Relaxed structures from a DFT study of an O vacancy in amorphous Ga2O3

They can include metastable forms and reference structures, such as a clean host or a free molecule. Learned potentials proposed many of the starting structures, and made any amorphous part.

A periodic cell (Ga72O107, charge +2), relaxed in r2SCAN:
179
Lattice="12.8654 0 0 0 12.8654 0 0 0 12.8654" pbc="T T T"
Ga 5.956 4.137 0.012
O 2.225 9.465 0.014
O 12.661 12.057 0.002
O 4.89 11.138 0.145
Ga 10.754 6.381 0.166
O 6.5 6.892 0.184
O 3.309 0.902 0.523
Ga 8.851 3.831 0.529
O 12.257 9.418 0.497
Ga 6.701 11.051 0.514
O 1.828 6.228 0.572
Ga 6.934 1.304 0.741
Ga 1.865 2.015 1.036
O 2.59 3.806 1.045
Ga 8.065 6.921 1.044
Ga 2.253 7.956 1.009
Ga 5.327 8.013 1.055
O 9.815 10.08 1.104
Ga 11.382 11.203 1.104
O 8.365 2.269 1.282
Ga 4.255 12.405 1.345
O 12.78 4.111 1.477
Ga 11.35 1.482 1.715
O 8.151 5.159 1.706
O 5.498 4.014 1.888
O 3.793 7.642 1.947
O 10.526 12.72 1.866
O 5.796 0.499 1.975
O 0.321 1.423 2.032
O 10.951 6.254 1.979
O 6.115 9.371 1.996
Ga 1.497 5.164 2.069
O 7.584 11.384 2.161
Ga 12.395 9.026 2.336
Ga 8.555 9.85 2.476
O 10.569 2.895 2.647
O 8.465 7.924 2.612
O 1.227 8.361 2.566
Ga 3.84 3.666 2.772
Ga 11.604 4.604 2.834
O 12.314 10.852 2.751
O 3.714 11.438 2.793
O 2.638 2.216 2.973
O 5.993 6.597 3.007
Ga 6.788 4.796 3.056
O 3.068 5.328 3.215
Ga 6.76 12.685 3.452
O 0.33 5.449 3.558
Ga 4.205 6.839 3.618
Ga 10.251 6.957 3.56
Ga 5.359 9.811 3.65
Ga 9.891 12.34 3.592
Ga 1.038 1.711 3.723
Ga 9.05 2.447 3.733
O 8.495 0.629 3.804
O 7.358 3.146 3.769
O 11.346 8.433 3.754
O 9.444 10.58 3.955
Ga 2.061 8.902 4.13
O 10.512 5.199 4.216
Ga 7.386 7.305 4.208
O 3.913 8.792 4.262
Ga 2.809 11.908 4.26
O 1.262 0.04 4.376
Ga 12.768 11.579 4.416
O 6.024 11.297 4.467
O 11.34 0.112 4.565
O 4.596 3.611 4.596
O 1.583 10.531 4.748
O 5.834 0.811 4.827
O 7.327 5.549 4.816
O 6.514 8.752 4.843
O 12.778 2.533 4.906
Ga 6.094 2.556 5.027
O 9.197 7.591 4.972
Ga 10.377 9.477 5.14
Ga 0.694 6.11 5.258
O 1.792 7.561 5.341
O 9.942 2.762 5.388
O 4.247 6.463 5.497
O 11.843 10.527 5.663
Ga 11.3 1.557 5.762
Ga 3.689 4.726 5.802
Ga 10.705 4.622 5.948
O 1.795 4.659 5.883
O 3.651 12.056 5.892
Ga 5.55 12.247 6.109
O 12.06 6.247 6.346
Ga 0.728 3.287 6.435
Ga 7.608 4.879 6.52
O 6.766 3.223 6.57
Ga 3.314 7.709 6.598
Ga 6.521 8.987 6.659
O 9.551 9.284 6.773
O 9.335 5.409 6.868
Ga 9.251 7.334 6.88
O 11.886 3.675 7.047
Ga 2.487 11.304 7.126
O 1.451 1.789 7.155
O 6.355 10.701 7.152
O 7.454 7.553 7.324
O 2.814 9.455 7.291
Ga 12.414 10.418 7.405
O 6.324 0.231 7.558
O 11.471 1.044 7.551
O 4.129 4.508 7.568
O 0.779 11.817 7.644
O 5.02 8.264 7.691
O 0.166 8.695 7.664
O 2.396 6.857 8.024
O 9.132 12.641 7.96
Ga 5.712 3.564 8.128
Ga 12.073 7.028 8.123
O 4.57 2.021 8.229
O 6.777 5.16 8.163
Ga 7.569 11.752 8.244
Ga 2.818 2.284 8.315
O 10.308 7.523 8.435
Ga 0.227 0.794 8.547
Ga 6.156 6.844 8.613
O 3.618 11.577 8.581
Ga 9.892 1.191 8.709
Ga 9.794 9.313 8.724
O 11.089 10.633 8.655
Ga 4.186 9.717 8.77
Ga 11.539 3.743 8.895
Ga 1.629 8.399 8.861
O 9.751 3.139 9.002
O 2.052 3.816 9.01
Ga 3.109 5.437 9.059
Ga 5.845 0.894 9.237
O 12.136 5.436 9.228
O 8.146 10.02 9.188
O 1.951 1.013 9.537
O 6.686 2.612 9.501
O 12.625 2.437 9.61
O 4.735 6.152 9.675
O 0.237 7.638 9.894
O 7.05 12.401 9.942
O 2.881 9.114 9.973
O 12.116 0.004 10.142
Ga 3.069 12.485 10.07
O 6.72 7.625 10.25
Ga 8.28 2.979 10.324
O 5.209 10.134 10.286
Ga 6.897 9.461 10.443
Ga 11.343 11.187 10.38
O 4.543 0.596 10.6
O 9.171 1.329 10.571
Ga 1.363 2.895 10.594
Ga 0.376 5.924 10.718
O 2.253 5.849 10.757
O 10.43 9.054 10.778
O 0.002 10.181 10.846
Ga 8.432 12.604 11.147
Ga 5.329 6.848 11.327
Ga 12.143 8.534 11.321
O 3.119 3.188 11.36
O 0.358 4.243 11.531
O 2.571 11.479 11.481
O 9.876 11.47 11.501
Ga 3.765 9.908 11.663
Ga 12.439 0.732 11.805
Ga 4.121 1.771 11.925
O 7.725 4.014 11.887
O 12.2 6.839 12.073
O 1.027 1.783 12.17
O 4.702 5.282 12.244
O 4.502 8.261 12.242
Ga 9.4 9.516 12.241
O 7.55 9.829 12.175
Ga 2.855 4.909 12.283
Ga 1.026 10.733 12.277
O 5.749 2.324 12.572
Ga 12.045 3.614 12.726
O 10.413 4.555 12.694
O 7.418 12.674 12.669
O 11.294 1.902 12.755
O 9.355 7.528 12.77

A periodic cell (Ga72O107, charge +2), relaxed in HSE06:
179
Lattice="12.8654 0 0 0 12.8654 0 0 0 12.8654" pbc="T T T"
Ga 5.945 4.121 0.011
O 2.224 9.417 0.018
O 4.879 11.153 0.146
Ga 10.765 6.413 0.17
O 6.497 6.91 0.187
O 3.31 0.914 0.521
Ga 8.841 3.856 0.521
Ga 6.682 11.047 0.517
O 1.81 6.225 0.586
O 12.338 9.528 0.616
Ga 6.938 1.3 0.736
Ga 1.87 2.022 1.039
O 2.591 3.81 1.045
Ga 8.058 6.946 1.048
Ga 2.239 7.942 1.048
Ga 5.304 8.024 1.035
O 9.837 10.11 1.074
Ga 11.416 11.221 1.15
O 8.352 2.293 1.264
Ga 4.244 12.411 1.345
O 12.777 4.107 1.475
Ga 11.361 1.497 1.715
O 8.152 5.179 1.698
O 5.505 4.012 1.889
O 3.796 7.605 1.941
O 10.549 12.738 1.893
O 5.808 0.487 1.968
O 0.329 1.431 2.038
O 10.969 6.27 1.979
O 6.076 9.373 1.98
Ga 1.508 5.146 2.069
O 7.577 11.354 2.16
Ga 12.451 9.102 2.422
Ga 8.61 9.867 2.458
O 10.572 2.9 2.65
O 8.465 7.956 2.607
O 1.259 8.391 2.621
Ga 3.851 3.662 2.781
Ga 11.612 4.615 2.825
O 12.311 10.914 2.837
O 3.637 11.488 2.775
O 2.634 2.231 2.973
Ga 6.802 4.801 3.049
O 6.009 6.592 3.017
O 3.08 5.316 3.217
Ga 6.769 12.672 3.441
O 0.35 5.441 3.55
Ga 4.219 6.825 3.611
Ga 10.289 6.971 3.565
Ga 9.919 12.36 3.615
Ga 1.041 1.716 3.726
Ga 9.055 2.447 3.728
Ga 5.401 9.773 3.659
O 8.505 0.63 3.786
O 7.37 3.155 3.769
O 11.354 8.46 3.776
O 9.465 10.599 3.949
O 10.542 5.215 4.212
Ga 7.407 7.303 4.202
Ga 2.097 8.925 4.18
O 3.939 8.777 4.256
Ga 2.811 11.933 4.277
O 1.269 0.066 4.421
O 5.984 11.301 4.438
Ga 12.777 11.62 4.486
O 11.338 0.13 4.616
O 4.6 3.59 4.602
O 5.877 0.806 4.831
O 7.341 5.551 4.813
O 1.604 10.55 4.797
O 12.789 2.538 4.914
O 6.543 8.745 4.853
Ga 6.11 2.553 5.021
O 9.212 7.585 4.961
Ga 10.379 9.504 5.149
Ga 0.732 6.098 5.242
O 1.822 7.552 5.349
O 9.945 2.775 5.38
O 4.262 6.444 5.489
O 11.838 10.543 5.69
Ga 11.304 1.587 5.784
Ga 3.705 4.713 5.806
O 1.812 4.644 5.88
Ga 10.707 4.618 5.935
O 3.656 12.068 5.907
Ga 5.554 12.246 6.099
O 12.099 6.224 6.329
Ga 0.732 3.289 6.44
Ga 7.611 4.882 6.516
O 6.768 3.229 6.563
Ga 3.354 7.689 6.594
Ga 6.545 8.99 6.668
O 9.521 9.293 6.758
O 9.341 5.409 6.853
Ga 9.251 7.334 6.864
O 11.882 3.668 7.039
O 6.382 10.712 7.109
Ga 2.49 11.291 7.124
O 1.44 1.798 7.178
O 7.463 7.549 7.328
O 2.83 9.438 7.28
Ga 12.419 10.419 7.42
O 6.297 0.221 7.567
O 11.459 1.058 7.57
O 4.141 4.507 7.57
O 0.175 8.699 7.638
O 0.784 11.811 7.645
O 5.038 8.267 7.692
O 2.427 6.838 8.008
O 9.116 12.639 7.976
Ga 5.717 3.558 8.121
Ga 12.083 7.003 8.077
O 4.562 2.027 8.235
O 6.777 5.159 8.153
Ga 7.55 11.758 8.242
Ga 2.812 2.263 8.338
O 10.335 7.542 8.385
Ga 0.225 0.808 8.555
Ga 6.166 6.839 8.619
O 3.589 11.55 8.601
Ga 9.872 1.192 8.711
Ga 9.762 9.321 8.706
O 11.093 10.611 8.667
Ga 1.648 8.384 8.795
Ga 4.173 9.702 8.777
Ga 11.528 3.726 8.888
O 9.743 3.125 9.014
O 2.071 3.807 9.022
Ga 3.124 5.426 9.063
Ga 5.817 0.889 9.238
O 12.112 5.418 9.217
O 8.107 10.015 9.165
O 1.944 0.996 9.544
O 6.677 2.604 9.498
O 12.634 2.444 9.608
O 4.742 6.149 9.679
O 0.241 7.586 9.798
O 7.026 12.401 9.941
O 2.858 9.083 9.953
Ga 3.032 12.449 10.098
O 12.126 0.015 10.153
O 6.72 7.623 10.25
Ga 8.264 2.969 10.325
O 5.187 10.111 10.289
Ga 6.88 9.459 10.444
Ga 11.337 11.224 10.369
O 4.505 0.587 10.594
O 9.15 1.32 10.568
Ga 1.361 2.905 10.603
Ga 0.37 5.9 10.695
O 10.331 8.995 10.721
O 2.242 5.833 10.755
O 12.783 10.135 10.882
Ga 12.053 8.464 11.083
Ga 8.408 12.597 11.138
Ga 5.338 6.845 11.329
O 3.115 3.191 11.372
O 9.843 11.441 11.446
O 0.336 4.242 11.529
O 2.497 11.417 11.477
Ga 3.716 9.882 11.653
Ga 12.461 0.733 11.819
Ga 4.113 1.767 11.92
O 7.715 4.008 11.881
O 12.172 6.879 12.011
O 1.034 1.794 12.174
O 4.706 5.279 12.245
O 4.503 8.259 12.223
Ga 9.392 9.54 12.222
O 7.542 9.84 12.168
Ga 2.858 4.915 12.288
Ga 0.944 10.631 12.344
O 5.742 2.314 12.569
Ga 12.03 3.624 12.73
O 10.413 4.581 12.709
O 7.427 12.667 12.676
O 11.309 1.909 12.758
O 9.361 7.549 12.792
O 12.646 12.061 12.857

A periodic cell (Ga72O107, charge +2), relaxed in r2SCAN:
179
Lattice="12.8654 0 0 0 12.8654 0 0 0 12.8654" pbc="T T T"
Ga 5.964 4.126 0.031
O 2.212 9.455 0
Ga 10.76 6.405 0.157
O 6.494 6.886 0.223
O 4.905 11.112 0.177
O 3.319 0.882 0.525
Ga 8.853 3.835 0.544
O 12.27 9.445 0.482
Ga 6.735 11.1 0.467
O 1.848 6.227 0.572
Ga 6.983 1.284 0.708
Ga 1.871 1.999 1.006
O 2.581 3.791 1.039
Ga 2.27 7.956 1.012
Ga 8.073 6.913 1.057
Ga 5.344 8.035 1.089
O 9.827 10.042 1.146
Ga 11.365 11.207 1.089
O 8.365 2.285 1.325
Ga 4.284 12.401 1.364
O 12.787 4.129 1.456
Ga 11.372 1.489 1.729
O 8.176 5.161 1.736
O 5.508 4.013 1.899
O 10.535 12.73 1.864
O 5.826 0.507 1.963
O 0.348 1.422 2.023
O 10.992 6.285 1.966
O 3.801 7.674 1.981
Ga 1.514 5.153 2.062
O 6.176 9.331 2.082
O 7.591 11.397 2.136
Ga 12.4 9.044 2.331
Ga 8.519 9.841 2.482
O 10.59 2.908 2.64
O 8.492 7.896 2.64
O 1.237 8.382 2.565
O 12.322 10.869 2.744
Ga 3.858 3.653 2.782
Ga 11.614 4.624 2.816
O 3.77 11.446 2.833
O 2.67 2.202 2.972
O 6.004 6.585 3.038
Ga 6.803 4.795 3.067
O 3.088 5.321 3.204
Ga 6.779 12.681 3.441
O 0.352 5.432 3.549
Ga 10.254 6.979 3.539
Ga 4.217 6.829 3.631
Ga 9.905 12.327 3.583
Ga 1.069 1.701 3.714
Ga 9.054 2.441 3.689
Ga 5.398 9.803 3.711
O 8.512 0.623 3.808
O 7.367 3.146 3.777
O 11.355 8.447 3.751
O 9.427 10.576 3.962
Ga 2.089 8.911 4.127
O 10.515 5.216 4.192
Ga 7.401 7.298 4.23
O 3.939 8.791 4.309
Ga 2.849 11.917 4.291
O 1.289 0.036 4.384
Ga 12.785 11.575 4.416
O 6.117 11.284 4.5
O 11.348 0.104 4.57
O 4.614 3.598 4.604
O 5.851 0.798 4.834
O 7.362 5.545 4.831
O 1.613 10.535 4.766
O 12.791 2.519 4.884
O 6.541 8.733 4.902
Ga 6.114 2.543 5.028
O 9.23 7.596 4.994
Ga 10.365 9.474 5.149
Ga 0.723 6.111 5.235
O 1.827 7.553 5.326
O 9.952 2.763 5.355
O 4.275 6.441 5.51
O 11.852 10.517 5.662
Ga 11.297 1.561 5.768
Ga 3.719 4.708 5.816
Ga 10.709 4.601 5.91
O 1.824 4.665 5.876
O 3.73 12.042 5.911
Ga 5.658 12.24 6.138
O 12.088 6.224 6.317
Ga 0.745 3.297 6.388
Ga 7.636 4.864 6.527
O 6.803 3.206 6.565
Ga 3.349 7.702 6.588
Ga 6.575 8.978 6.715
O 9.518 9.304 6.788
O 9.368 5.381 6.881
Ga 9.271 7.316 6.883
O 11.893 3.639 7.013
O 1.527 1.81 7.086
Ga 2.556 11.281 7.128
O 6.384 10.691 7.22
O 2.852 9.434 7.299
O 7.488 7.526 7.369
Ga 12.463 10.394 7.391
O 6.564 0.235 7.546
O 11.486 0.944 7.529
O 4.15 4.442 7.58
O 0.222 8.667 7.626
O 0.833 11.805 7.622
O 5.056 8.241 7.718
O 2.433 6.835 8.018
O 4.633 1.937 8.141
Ga 5.758 3.526 8.121
Ga 12.117 7.025 8.072
O 6.795 5.135 8.168
Ga 2.888 2.276 8.29
Ga 0.331 0.822 8.367
O 10.357 7.511 8.405
Ga 7.603 11.698 8.392
Ga 6.176 6.813 8.642
O 11.146 10.567 8.643
O 3.678 11.552 8.592
Ga 9.811 9.283 8.734
Ga 4.224 9.687 8.79
Ga 11.588 3.766 8.868
Ga 1.666 8.378 8.85
O 9.24 12.493 8.943
O 2.106 3.78 9.014
Ga 3.131 5.416 9.068
Ga 5.876 0.872 9.224
Ga 10.265 1.123 9.155
O 9.882 3.053 9.155
O 12.211 5.449 9.175
O 8.14 9.95 9.222
O 1.96 0.964 9.462
O 12.687 2.412 9.491
O 6.706 2.597 9.515
O 4.746 6.128 9.694
O 0.264 7.665 9.895
O 2.893 9.103 9.976
O 6.89 12.33 10.02
Ga 3.081 12.465 10.066
O 11.812 0.141 10.151
O 6.737 7.569 10.291
O 5.22 10.073 10.324
Ga 8.28 2.967 10.39
Ga 11.236 11.206 10.359
Ga 6.902 9.399 10.497
O 4.51 0.642 10.563
Ga 1.367 2.871 10.572
Ga 0.383 5.938 10.714
O 2.253 5.827 10.758
O 10.41 9.037 10.765
O 12.817 10.257 10.83
O 9.158 1.438 10.904
Ga 8.453 12.601 11.022
Ga 12.146 8.565 11.28
O 3.11 3.173 11.375
Ga 5.331 6.826 11.362
O 0.305 4.215 11.462
O 2.572 11.465 11.476
O 9.858 11.427 11.593
Ga 3.761 9.887 11.675
Ga 12.394 0.737 11.825
Ga 4.135 1.766 11.935
O 7.702 4.055 11.927
O 12.197 6.86 12.047
O 1.037 1.734 12.117
O 7.546 9.785 12.217
Ga 2.864 4.895 12.285
O 4.702 5.263 12.262
O 4.495 8.242 12.277
Ga 9.409 9.53 12.26
Ga 1.008 10.733 12.272
O 5.763 2.313 12.575
O 7.452 12.672 12.618
Ga 12.027 3.646 12.719
O 10.401 4.579 12.697
O 11.312 1.932 12.784
O 9.349 7.532 12.774
O 12.658 12.075 12.864

A periodic cell (Ga72O107, charge +2), relaxed in HSE06:
179
Lattice="12.8654 0 0 0 12.8654 0 0 0 12.8654" pbc="T T T"
Ga 5.964 4.102 0.015
O 2.219 9.424 0.014
Ga 10.772 6.427 0.175
O 6.498 6.89 0.208
O 4.863 11.133 0.164
O 3.308 0.895 0.517
Ga 8.846 3.847 0.548
O 1.827 6.224 0.586
O 12.355 9.542 0.601
Ga 6.664 10.996 0.567
Ga 6.944 1.28 0.765
Ga 1.866 2.007 1.003
O 2.58 3.796 1.036
Ga 2.247 7.946 1.044
Ga 8.062 6.94 1.064
Ga 5.305 8 1.057
O 9.865 10.091 1.107
Ga 11.425 11.229 1.138
O 8.347 2.289 1.305
Ga 4.245 12.405 1.362
O 12.785 4.117 1.468
Ga 11.377 1.505 1.722
O 8.171 5.18 1.727
O 5.515 4.007 1.895
O 10.562 12.744 1.887
O 5.804 0.477 2.001
O 0.348 1.429 2.027
O 10.994 6.29 1.984
O 3.79 7.607 1.963
O 6.062 9.372 1.985
Ga 1.526 5.141 2.067
O 7.585 11.329 2.197
Ga 12.46 9.112 2.413
Ga 8.643 9.862 2.489
O 10.584 2.911 2.642
O 8.471 7.955 2.622
O 1.268 8.406 2.619
Ga 3.869 3.644 2.791
Ga 11.627 4.625 2.822
O 12.336 10.924 2.828
O 3.649 11.48 2.795
O 2.661 2.215 2.964
O 6.015 6.595 3.027
Ga 6.809 4.799 3.058
O 3.098 5.301 3.214
O 0.368 5.44 3.547
Ga 6.782 12.658 3.461
Ga 4.224 6.815 3.624
Ga 10.305 6.976 3.571
Ga 9.94 12.361 3.611
Ga 1.069 1.71 3.715
Ga 9.061 2.442 3.707
Ga 5.419 9.766 3.682
O 8.521 0.624 3.791
O 7.379 3.156 3.782
O 11.367 8.471 3.777
O 9.491 10.605 3.974
O 10.557 5.218 4.21
Ga 7.419 7.3 4.215
Ga 2.117 8.934 4.175
O 3.958 8.77 4.277
Ga 2.849 11.943 4.305
O 1.297 0.068 4.428
O 6.002 11.291 4.463
Ga 12.803 11.622 4.484
O 11.361 0.13 4.605
O 4.617 3.577 4.612
O 7.346 5.55 4.823
O 1.636 10.555 4.819
O 5.911 0.795 4.862
O 12.807 2.537 4.892
O 6.564 8.742 4.874
Ga 6.13 2.545 5.035
O 9.228 7.572 4.97
Ga 0.748 6.106 5.236
Ga 10.411 9.508 5.166
O 1.846 7.552 5.338
O 9.964 2.77 5.361
O 4.282 6.432 5.501
O 11.872 10.548 5.701
Ga 11.315 1.582 5.784
Ga 3.729 4.7 5.819
Ga 10.714 4.593 5.923
O 1.835 4.658 5.878
O 3.71 12.065 5.929
Ga 5.625 12.239 6.139
O 12.115 6.219 6.32
Ga 0.753 3.299 6.401
Ga 7.626 4.879 6.52
O 6.796 3.223 6.571
Ga 3.372 7.685 6.59
Ga 6.596 8.996 6.692
O 9.547 9.279 6.767
O 9.362 5.384 6.862
Ga 9.278 7.313 6.866
O 11.904 3.652 7.026
O 1.534 1.827 7.115
O 6.478 10.723 7.129
Ga 2.545 11.264 7.126
O 7.495 7.538 7.343
O 2.855 9.416 7.289
Ga 12.461 10.403 7.427
O 11.545 0.999 7.53
O 6.427 0.228 7.583
O 4.159 4.462 7.581
O 0.213 8.675 7.626
O 0.836 11.799 7.648
O 5.077 8.273 7.708
O 2.455 6.825 8.009
Ga 5.762 3.539 8.134
Ga 12.111 6.999 8.067
O 4.622 1.992 8.22
O 6.791 5.155 8.157
Ga 2.879 2.277 8.325
Ga 7.632 11.755 8.317
Ga 0.344 0.832 8.395
O 10.359 7.516 8.39
O 9.264 12.55 8.356
Ga 6.19 6.835 8.633
O 3.65 11.519 8.6
Ga 9.782 9.289 8.718
O 11.145 10.539 8.68
Ga 1.674 8.366 8.802
Ga 4.202 9.671 8.805
Ga 11.586 3.722 8.884
Ga 10.179 1.057 9.034
O 2.115 3.791 9.036
Ga 3.145 5.416 9.07
Ga 5.869 0.878 9.25
O 9.881 3.015 9.163
O 12.173 5.418 9.193
O 8.129 9.971 9.199
O 1.973 0.95 9.478
O 12.713 2.408 9.529
O 6.716 2.599 9.521
O 4.755 6.145 9.683
O 0.263 7.603 9.82
O 2.872 9.072 9.966
O 6.997 12.363 9.994
O 11.793 0.128 10.131
Ga 3.069 12.431 10.08
O 6.735 7.598 10.275
O 5.203 10.079 10.324
Ga 8.304 2.92 10.371
Ga 11.257 11.209 10.375
Ga 6.898 9.433 10.479
O 4.517 0.592 10.582
Ga 1.374 2.888 10.596
Ga 0.383 5.908 10.704
O 10.353 8.995 10.747
O 9.138 1.317 10.781
O 2.251 5.813 10.764
O 12.774 10.193 10.869
Ga 12.085 8.495 11.103
Ga 8.374 12.572 11.192
Ga 5.343 6.83 11.344
O 3.115 3.164 11.388
O 0.303 4.219 11.488
O 2.513 11.418 11.465
O 9.801 11.398 11.505
Ga 3.735 9.879 11.682
Ga 12.381 0.758 11.791
Ga 4.13 1.747 11.927
O 7.718 4.002 11.915
O 12.182 6.887 12.016
O 1.019 1.748 12.126
O 4.719 5.254 12.244
O 4.492 8.231 12.247
O 7.535 9.8 12.213
Ga 2.875 4.9 12.292
Ga 9.393 9.529 12.251
Ga 0.956 10.659 12.326
O 5.751 2.292 12.59
Ga 12.018 3.653 12.732
O 10.404 4.6 12.725
O 7.394 12.623 12.731
O 11.301 1.942 12.776
O 9.36 7.551 12.806
O 12.625 12.083 12.814

A periodic cell (Ga72O107, charge +2), relaxed in r2SCAN:
179
Lattice="12.8654 0 0 0 12.8654 0 0 0 12.8654" pbc="T T T"
Ga 5.961 4.115 0.016
O 12.717 12.078 0.061
Ga 10.744 6.407 0.155
O 6.485 6.935 0.176
O 4.933 11.17 0.179
Ga 8.852 3.847 0.543
O 12.209 9.43 0.465
Ga 6.732 11.065 0.532
O 3.337 0.88 0.555
O 1.81 6.209 0.566
Ga 6.959 1.314 0.84
Ga 1.882 1.991 1.024
O 2.587 3.783 1.047
Ga 2.232 7.949 0.971
Ga 5.298 8.07 1.011
Ga 11.338 11.207 1.048
Ga 8.036 6.922 1.056
O 9.79 10.045 1.161
O 8.379 2.314 1.364
Ga 4.318 12.407 1.392
O 12.784 4.13 1.451
Ga 11.377 1.493 1.742
O 8.153 5.169 1.725
O 10.524 12.737 1.847
O 5.51 3.984 1.881
O 3.781 7.632 1.904
O 0.35 1.428 2.03
O 10.969 6.281 1.965
O 6.123 9.349 2.018
O 5.812 0.54 2.089
Ga 1.503 5.151 2.064
O 7.557 11.361 2.232
Ga 12.372 9.041 2.311
O 1.218 8.389 2.529
Ga 8.535 9.832 2.528
O 8.468 7.901 2.632
O 10.601 2.905 2.66
O 12.279 10.861 2.727
Ga 3.857 3.64 2.755
Ga 11.605 4.623 2.809
O 3.827 11.412 2.86
O 2.669 2.191 2.978
O 5.996 6.56 3.011
Ga 6.787 4.77 3.058
O 3.082 5.304 3.196
O 0.335 5.439 3.542
Ga 10.241 6.969 3.545
Ga 6.777 12.651 3.544
Ga 4.212 6.824 3.588
Ga 9.908 12.325 3.57
Ga 1.067 1.702 3.72
Ga 9.052 2.438 3.693
Ga 5.354 9.827 3.656
O 8.516 0.617 3.825
O 7.351 3.117 3.772
O 11.35 8.433 3.752
O 9.446 10.578 3.987
Ga 2.076 8.892 4.102
O 10.502 5.209 4.189
Ga 7.387 7.275 4.205
O 3.925 8.754 4.232
Ga 2.834 11.904 4.272
O 1.278 0.025 4.354
Ga 12.776 11.57 4.385
O 11.347 0.108 4.555
O 4.626 3.561 4.567
O 6.115 11.228 4.575
O 1.599 10.522 4.712
O 7.35 5.52 4.807
O 6.506 8.71 4.84
O 12.787 2.515 4.889
O 5.884 0.736 4.972
Ga 6.106 2.497 5.021
O 9.198 7.585 4.983
Ga 10.396 9.468 5.149
Ga 0.697 6.12 5.224
O 1.803 7.557 5.321
O 9.952 2.765 5.365
O 4.24 6.401 5.476
O 11.868 10.525 5.655
Ga 11.295 1.554 5.765
Ga 3.701 4.67 5.756
Ga 10.699 4.616 5.911
O 1.808 4.682 5.85
O 3.663 12.096 5.896
Ga 5.577 12.108 6.218
O 12.061 6.255 6.299
Ga 0.737 3.318 6.372
O 6.86 3.137 6.545
Ga 7.643 4.82 6.483
Ga 3.307 7.645 6.597
Ga 6.345 8.863 6.643
O 9.576 9.287 6.788
O 9.345 5.389 6.875
Ga 9.231 7.333 6.877
O 11.902 3.688 7.015
O 1.614 1.882 7.064
Ga 2.519 11.287 7.105
O 2.845 9.438 7.248
O 5.691 10.435 7.255
O 7.452 7.572 7.363
Ga 12.46 10.414 7.388
O 11.556 0.983 7.524
O 4.084 4.197 7.505
O 0.22 8.681 7.631
O 0.813 11.84 7.602
O 6.634 12.815 7.648
O 4.946 8.001 7.668
O 2.373 6.799 8.027
Ga 5.806 3.445 8.089
O 6.737 5.108 8.083
Ga 12.114 7.056 8.051
O 4.721 1.83 8.167
Ga 3.014 2.445 8.195
Ga 0.422 0.885 8.312
O 10.334 7.485 8.413
Ga 6.133 6.771 8.6
Ga 4.343 9.826 8.608
O 11.157 10.541 8.65
O 3.598 11.643 8.565
Ga 7.859 11.811 8.619
Ga 9.826 9.26 8.739
Ga 1.693 8.41 8.835
Ga 11.623 3.834 8.869
O 2.11 3.822 9.046
O 9.487 12.529 9.044
Ga 3.087 5.444 9.128
O 9.925 3.1 9.198
O 12.252 5.512 9.172
O 8.127 10.003 9.153
Ga 5.924 0.825 9.3
Ga 10.427 1.215 9.255
O 1.987 1.073 9.466
O 12.679 2.441 9.466
O 6.779 2.563 9.498
O 4.765 6.001 9.695
O 2.998 9.14 9.85
O 0.316 7.729 9.942
Ga 3.058 12.531 10.048
O 11.875 0.181 10.209
O 6.686 7.599 10.226
O 7.076 12.454 10.181
O 5.242 10.173 10.25
Ga 11.198 11.285 10.325
Ga 8.317 2.983 10.411
Ga 6.878 9.43 10.467
O 4.546 0.603 10.606
Ga 1.398 2.84 10.552
Ga 0.394 5.981 10.738
O 2.264 5.871 10.806
O 10.365 9.053 10.755
O 12.768 10.313 10.836
O 9.245 1.514 11.002
Ga 5.329 6.811 11.331
Ga 12.127 8.608 11.279
Ga 8.556 12.709 11.298
O 3.144 3.168 11.38
O 0.318 4.22 11.438
O 2.571 11.47 11.433
Ga 3.721 9.858 11.511
O 9.939 11.466 11.699
Ga 12.449 0.726 11.886
O 7.698 4.068 11.928
Ga 4.151 1.749 11.956
O 12.159 6.881 12.029
O 1.077 1.743 12.131
O 4.497 8.269 12.185
O 7.552 9.827 12.177
Ga 1.019 10.755 12.237
Ga 2.865 4.883 12.299
O 4.702 5.276 12.288
Ga 9.397 9.499 12.282
O 5.786 2.29 12.598
Ga 12.043 3.655 12.703
O 10.403 4.576 12.693
O 11.349 1.935 12.8
O 9.327 7.53 12.777
O 2.175 9.407 12.761
O 7.51 12.686 12.814
